Computed values

trigonal LaLi₂KP₂ in P3̄m1 / PBEsol / me* 0.94 mₑ
monoclinic Ca₆SSe₃Te₂ in C2/m / PBEsol (remark: doubtful) / me* 0.36 mₑ
rhombohedral MgRbP₃O₆ in R3 / PBEsol / me* 1.19 mₑ
trigonal AgYS₂ in P3m1 / PBEsol / me* 0.84 mₑ
orthorhombic Al₃AsSb₂ in Imm2 / PBEsol / me* 0.35 mₑ
orthorhombic Al₂GaBSb₄ in Amm2 / AK13 (remark: doubtful: the gap is so narrow that the bands may be inverted) / me* 0.09 mₑ
triclinic GaHgI₄ in P1̄ / vdW-DF3-opt1 (remark: doubtful) / me* 1.23 mₑ
rhombohedral ZnMg₄Te₅ in R3m / PBEsol / me* 0.15 mₑ
trigonal PbCdSeTe in P3m1 / SCAN+rVV10 / me* 0.24 mₑ
rhombohedral TiPbLa₂O₆ in R3̄ / MS0 (remark: doubtful) / me* 2.74 mₑ
trigonal TiSi₃C₄ in P3m1 / GLLB-SC / me* 1.08 mₑ
triclinic GaAgP₂Se₂S₄ in P1 / HSE06+D3(BJ) / me* 0.30 mₑ
tetragonal SnSrNa₂S₄ in I4̄2m / TASK / me* 0.95 mₑ
trigonal Sn₃S₄Se₂ in P3m1 / rVV10 / me* 0.33 mₑ
K2NaI3 in Immm / vdW-DF / me* 0.33 mₑ
tetragonal CdAg₂SiTe₄ in I4̄2m / SCAN+rVV10 / me* 0.07 mₑ
rhombohedral TlRb₂NaF₆ in R3̄ / r2SCAN+rVV10 / me* 0.73 mₑ
orthorhombic Au₂Cs₃I in Immm / r2SCAN / me* 0.51 mₑ
monoclinic In₂K₃I₅ in C2/m / PBEsol / me* 0.55 mₑ
tetragonal HfAl₂ZnN₄ in I4̄2m / BLYP+U / me* 0.53 mₑ
trigonal Sn₂Pt₃Ti₃Si in P3m1 / PBEsol / me* 0.59 mₑ
monoclinic MgCaBa₂C₄O₁₂ in Pm / r2SCAN / me* 1.62 mₑ
monoclinic MgSb₂O₆ (magnesium antimonate) in C2/m / HISS+SOC / me* 0.36 mₑ
orthorhombic CdSrBaAs₂ in Cmc2₁ / r2SCAN+D3(BJ)-ATM / me* 0.16 mₑ